1. tetragonal HoAgSe2 (I4_1/amd): MACE-MPA-0 (machine-learned potential) lowest zone-center optical phonon frequency (negative if imaginary) -25.64 cm-1
2. Ge2Sb2Se5 (Cm), +1.6% biaxial strain in the (010) plane: HSEsol calculated minimum direct band gap 0.457 eV
3. enargite-type Cu3PSe4, +1% biaxial strain in the (100) plane: DFT (r2SCAN) maximum first-shell Se–neighbour separation r_max 2.436 Å, strain along the (100) plane normal -0.805 %
4. Na2SO4-III: B3LYP calculated minimum direct band gap 7.198 eV